## Si dangling bond (backed by two C and one N) with added SH near the interface of nitrided SiO2 on 4H-SiC(11-20), 0.7 Å into the 4H-SiC from interface 2
HSE06 hybrid DFT results
remark: one site in one model
net magnetic moment (spin only) in charge state +1: 1 μ_B
peak single-atom spin from Hirshfeld population analysis, on S, in the +1 charge state: 0.27 μ_B

## oxygen vacancy with added NH near the interface of monoclinic HfO2(001) on amorphous SiO2, 2.0 Å into the amorphous SiO2 from interface 1
HSE06 hybrid DFT results
remark: one site in one model
net magnetic moment (spin only) in charge state +3: 1 μ_B
peak single-atom spin from Hirshfeld population analysis, on N, in the +3 charge state: 0.45 μ_B